First-principles data

We ran DFT-r2SCAN on monoclinic SnCuLa₂ (P2₁/m) and found that its d ln M/d ln V is 0.60 and its bulk modulus −V(∂P/∂V) is 52.0 GPa.